Formula, Space group, Case, Theory, Remark, Result
"bare, unpassivated (001) surface of the C54 polymorph of TiSi2", -, "C atom (bonded to 3 F and C) of intact adsorbed CF3COOH, coverage = 0.64/nm2", r2SCAN+rVV10, "the thin slab distorts; the surface is metastable, as it has a lower form", shortest bond length C-F 1.34 Å; longest bond length C-F 1.35 Å; bond length C-C 1.52 Å; height above the adsorbate-free surface's top heavy atom 3.0 Å
the first intermediate in the aqueous cleavage of the Y-O bond of Y(OH)2(H2O)-OSi(OH)3 (a cluster model of a silicate of Y) by HF2⁻, -, "3 further explicit waters, etchant at 1 mol/L, a path on which the metal first binds the new group; at this point: with the bond whole and a new group other than water on the metal", ωB97M-V/SMD//B3LYP-D4, -, Y-O Wiberg bond order (bond to the leaving group) 0.47; intrinsic atomic orbital charge on the central Y 1.46 e; intrinsic atomic orbital charge on the leaving O -1.02 e; Y-F Wiberg bond order (new bond) 0.58
"Si0.5Ge0.5(100)-(2×1), with one H on each dimer atom", -, "Mo atom (in Cl2HMoO; bonded to O, H and 2 Cl, and to Ge of the surface) of reacted MoO2Cl2 (split into Cl2HMoO (with H from the slab, on Ge) and O (on Si)), coverage 0.82 per nm²", r2SCAN ΔSCF on r2SCAN+rVV10 geometries, not checked against measurements; one random arrangement of the alloy; other products may be lower; less sure for a transition metal in a compound, initial-state part of the Mo 3d5/2 shift (relative to Mo bonded to 2 O and 2 Cl in gaseous MoO2Cl2) -1.37 eV
aqueous oxidation of the Si-H bond of Si(SiH3)(CH3)(OH)-H (a cluster model of silicon with carbon) by peracetic acid, -, "3 additional explicit water molecules, 1 M etchant, single-step oxidation, alternative to the lowest pathway found", ωB97M-V/SMD//B3LYP-D4, "this method missed its lab check; probably too high, as this functional overestimates saddles with a long O-O bond", Gibbs energy barrier at 25 °C (largest rise from the reactants or any minimum reached first) 125.7 kJ/mol
the gas-phase reaction Ru(acac)3 + H2 → RuH(acac)2 + Hacac, -, acac: acetylacetonato, transition-state theory on ωB97M(2)//PBE0-D3(BJ), not checked against measurements; the saddle lies below the separated products; oxidative addition wasn't searched, log10 of the rate per molecule in s⁻¹ under 100 Pa of the co-reactant (200 °C) -8.4; log10 of the rate per molecule in s⁻¹ under 100 Pa of the co-reactant (300 °C) -6.2; log10 of the rate per molecule in s⁻¹ under 100 Pa of the co-reactant (400 °C) -4.7
amorphous indium zinc oxide with an atomic In:Zn ratio of 1:1, -, "Zn atom (bonded to 4 O; 3.52 Å from the defect) at an O vacancy holding one H (charge +1; as H on metal; the missing O was bonded to 1 In and 3 Zn; nearest metals Zn at 1.7 Å, In at 2.2 Å, Zn at 2.4 Å, Zn at 2.5 Å and In at 3.3 Å)", r2SCAN, "not checked against measurements; a learned potential made the glass; without the cell's charged background, about 0.2 eV higher per unit of positive charge; with the core hole its sign may differ", initial-state Zn 1s binding-energy shift (relative to its element's mean in the defect-free film) 0.10 eV; initial-state Zn 1s binding-energy shift (relative to the same atom without the defect) 0.01 eV
am-InGaZnO4, -, "Ga atom (bonded to 5 O at 1.89 to 2.04 Å), melt-quench model no. 2, without defects", HSE06 on r2SCAN geometries, such values missed their lab check; a learned potential made the glass, quadrupole coupling C_Q of ⁷¹Ga -10.3 MHz
IrAl, No. 221, diffusion of interstitial P, r2SCAN + harmonic transition-state theory, "not checked against measurements; the real crystal is probably full of vacancies, unlike this ideal one; the small cell strains the interstitial, raising its energy; the small cell strains the saddle, raising its energy; most of the impurity would be trapped at vacancies, so a measured diffusivity would be lower", log10 of the diffusivity in m²/s (100 °C) -15.4; log10 of the diffusivity in m²/s (400 °C) -11.6; log10 of the diffusivity in m²/s (800 °C) -9.8; activation energy of diffusion (Arrhenius slope at 400 °C) 0.63 eV; log10 of the diffusion prefactor D0 in m²/s (400 °C) -6.9
wurtzite Al0.67Sc0.33N with O on 6.25% of the anion sites and compensating vacancies on 2.08% of the cation sites, -, "stress-free, one quasi-random Al31Sc16N45O3 cell", r2SCAN+rVV10, this method missed its lab check, optical permittivity perpendicular to c 4.85; optical permittivity along c 5.02
aqueous [Cd(C3H2O4)(H2O)6], -, "capped trigonal prismatic, singlet, ligand bound by 1 carboxyl O; ligand, in any protonation state: malonate", ωB97M-V/SMD//B3LYP-D4 with 12 explicit outer waters, -, total intrinsic atomic orbital charge on the outer waters -0.09 e
"thermal-mode ALD Ru on Ru(10-15) (precursor: Ru(CH2C(CH3)C(CH3)CH2)(CO)3, co-reactant: HCOOH)", -, "doses: 10 Pa for 2 s then 100 Pa for 10 s, with 5 s purges, dmbd: 2,3-dimethylbutadiene", a mean-field microkinetic model on optB88-vdW//rev-vdW-DF2 (worse than guessing on published processes), "this model missed its lab check; every site acts as a step edge in the model; the model has no sink for the precursor's carbon, so any that stays limits growth", lowest temperature of the ALD window (scanned from 50 to 400 °C) 200 °C
interstitial O at the coincidence interface of tetragonal MoSi2(110) with bcc Ta(110), -, "one solute atom per 1.06 nm², with Ta strained 1.4% and -3.1% to fit a 3:7 surface-cell match at 24.7° rotation", RPBE, "not checked against measurements; an idealized interface, with no sites tried inside the Ta", segregation energy from an interstitial site in bulk MoSi2 (negative if bound) (most stable site) -4.56 eV
Hf4NiP, No. 124, crystal structure from r2SCAN, HSE06, -, ballistic conductance per area (across the (001) plane) 0.465 ×10¹⁵ S/m²; ballistic conductance per area (across the (100) plane) 0.327 ×10¹⁵ S/m²; ballistic conductance per area (across the (110) plane) 0.332 ×10¹⁵ S/m²; ballistic conductance per area (across the (101) plane) 0.430 ×10¹⁵ S/m²; ballistic conductance per area (across the (111) plane) 0.411 ×10¹⁵ S/m²
"Rh–Pd pair (neutral atoms, isolated)", -, "lowest electronic state found, interaction energy divided by the bare nuclear Coulomb repulsion", scalar-relativistic r2SCAN, not checked against measurements, screening function (0.8 Å apart) 0.0150; screening function (0.9 Å apart) 0.00997; screening function (1 Å apart) 0.00674; screening function (1.1 Å apart) 0.00463; screening function (1.2 Å apart) 0.00319; screening function (1.3 Å apart) 0.00215
wurtzite Al0.75Sc0.25N with Ca on 8.33% of the cation sites and Hf on 8.33% of the cation sites, -, "stress-free, one quasi-random Al28Sc12Hf4Ca4N48 cell", r2SCAN+rVV10, -, density 4.072 g/cm³; effective polar phonon frequency (perpendicular to c) 581 cm-1; effective polar phonon frequency (along c) 453 cm-1
silicon-I, -, "vacancy-mediated N diffusion on the Si sublattice, path: the lowest for long-range travel, charge 0", r2SCAN, a rival form or path lies close; it may have changed its form; this method missed its lab check, migration barrier at -2% biaxial strain in the (001) plane in the most favourable orientation 3.372 eV
bilayer of WSSe (Se-W-S from the bottom) on WSSe (S-W-Se from the bottom) midway between AbA BcB and AbA CaC stacking, -, "site letters run upward, cations lowercase and anions uppercase, external field D/ε0 measured along the upward surface normal, nuclei fixed", rev-vdW-DF2, not checked against measurements, energy relative to AbA BcB stacking at -2 V/nm 14.79 meV per unit cell; energy relative to AbA BcB stacking at -1 V/nm 14.60 meV per unit cell; energy relative to AbA BcB stacking at -0.4 V/nm 14.49 meV per unit cell; energy relative to AbA BcB stacking at 0 V/nm 14.41 meV per unit cell; energy relative to AbA BcB stacking at 0.4 V/nm 14.33 meV per unit cell; energy relative to AbA BcB stacking at 1 V/nm 14.21 meV per unit cell
amorphous In-Ga-Zn oxide (In:Ga:Zn = 4:2:3), -, "O atom (bonded to 1 In, 1 Ga and 1 Zn at 1.85 to 2.18 Å), defect-free, quenched sample 4", r2SCAN with semicore states, such values missed their lab check; a learned potential made the glass, quadrupole coupling C_Q of ¹⁷O 4.76 MHz
"aqueous cleavage of the Si-Si bond of Si(OH)-Si at a corner of a ten-atom cage cut from silicon and capped with H, as on a (111) face (a cluster model of silicon) by F⁻", -, "3 extra explicit H2O, [etchant] = 1 M, associative pathway", ωB97M-V/SMD//B3LYP-D4, "this method missed its lab check; no saddle was found, so a constrained structure stands in for it", "Gibbs energy of the second transition state relative to the separated reactants (Si-Si breaks, 25 °C) 53.9 kJ/mol"
F⁺ fragment ion production via e⁻ + IF5 → IF4 + F⁺ + 2e⁻ in the gas phase, -, -, r2SCAN-D4//ωB97X-D3(BJ), not checked against measurements, thermochemical threshold energy at 0 K 21.27 eV
SiF2CH3(ads) on Mo5Si3(110) with Si termination, -, -, rev-vdW-DF2, -, net Bader charge on the adsorbate -0.28 e; work function change on adsorption (one adsorbate per 1.01 nm²) 0.05 eV; highest harmonic wavenumber of the adsorbate 3019 cm-1
alpha-quartz silicon dioxide, No. 154, "S(O)–V(O) center, total spin moment of 1 μB in the -1 charge state and 0 μB in the -2 charge state, with a metastable structure in the -1 charge state", HSE06, the same atoms are lower as another defect; it has rearranged away from the named sites, mass-weighted displacement ΔQ between the charge states (-1/-2) 9.93 amu^½ Å; largest displacement of an atom between the charge states (-1/-2) 0.93 Å
gas-phase reaction Ru(dmp)3 → Ru(dmp)2 + dmp, -, dmp: 3-dimethylaminopropyl, PBE0-D3(BJ), not checked against measurements, bond dissociation enthalpy at 298 K 195.7 kJ/mol; reaction entropy at 298 K and 1 bar 227 J/(mol K)
O vacancy near the amorphous Al2O3/amorphous In3GaZn2O8 interface, -, "site in the amorphous Al2O3 film, 2.1 Å off interface 2, CN = 2 (Al)", r2SCAN, one site in one model; not converged with the cell's size; a lower structure may be missing; the same calculation in HSE06 missed its lab check, effective correlation energy U (charge +1) -1.21 eV
dissociation of adsorbed Rh(CH2CHCH2)2 into adsorbed Rh(CH2CHCH2)(CH2CCH2) and an adsorbed H atom on Si-terminated MnP-type RhSi(011) (axes b < a < c), -, -, r2SCAN+rVV10//rev-vdW-DF2, "the same calculation in rev-vdW-DF2 missed its lab check; the barrier may be too low, as DFT didn't follow the whole path", activation barrier from the adsorbed reactant 1.15 eV
electron-impact dissociative attachment of ZrHF3 gas forming ZrF3 and H⁻, -, -, B2GP-PLYP-D3(BJ)//ωB97X-D3(BJ), not checked against measurements, thermochemical threshold energy at 0 K 2.55 eV
3C-silicon carbide, No. 216, "N(i), 3C polytype, charge 0, spin 1/2, about C2v symmetry, nucleus: N with 1 C at 1.38 Å and 2 Si at 1.70 Å, part of the defect, 1.38 Å from the atom with the most spin", r2SCAN on HSE06 geometries, in a test radical the isotropic part was over 25% off the all-electron value, isotropic ¹⁴N hyperfine coupling a 2.35 MHz; axial ¹⁴N hyperfine coupling b (A∥ = a + 2b) 4.19 MHz
an adlayer of atomic Ti on N/Ti-terminated TiN(100), -, 1.07 nm² cell, RPBE//rev-vdW-DF2, not checked against measurements; lies above a mixture of thinner and denser layers in rev-vdW-DF2; the program warned about an electronic state, "mean formation energy per adsorbate (7.5 per nm², against Ti(s)) 0.65 eV; mean formation energy per adsorbate (13.0 per nm², against Ti(s)) 0.29 eV"
"lone Cu adatom on a suspended 1H-MoS2 sheet, one layer thick, strained 2% in biaxial tension, with two nearest S vacancies on opposite surfaces", -, -, rev-vdW-DF2 on r2SCAN+rVV10 geometries, not checked against measurements, barrier to pass through the sheet from where it lands 1.98 eV
"N–Mn pair (neutral atoms, isolated)", -, "head-on impact, CM-frame energies, lowest electronic state obtained", scalar-relativistic PBE0, not checked against measurements, distance of closest approach (at 1000 eV) 0.3529 Å; distance of closest approach (at 3000 eV) 0.2189 Å
vacuum-separated Hf0.5Zr0.5O2 (100) slab containing 3 cation planes and constructed from the non-centrosymmetric orthorhombic structure (space group Pca2_1), -, "bulk P ∥ c, alternating Hf/Zr planes, unpassivated, faces labeled by P as cut", r2SCAN+rVV10, "not checked against measurements; the film left that phase as it relaxed, and what it became depends on the search", mean bond length of O bound to 2 cations (at the polarization's positive face) 2.01 Å; mean Bader charge of O bound to 2 cations (at the polarization's positive face) -1.27 e; mean bond length of O bound to 3 cations (at the polarization's positive face) 2.08 Å; mean Bader charge of O bound to 3 cations (at the polarization's positive face) -1.30 e; mean bond length of O bound to 4 cations (at the polarization's positive face) 2.24 Å; mean Bader charge of O bound to 4 cations (at the polarization's positive face) -1.34 e
zinc-blende aluminum arsenide, -, "I(As), μi = μi(pure element) for every species", rev-vdW-DF2 with HSE06 band edges, not converged with the cell's size; not checked against measurements, formation energy with Fermi level in mid gap 1.87 eV; most stable charge with Fermi level in mid gap 2 e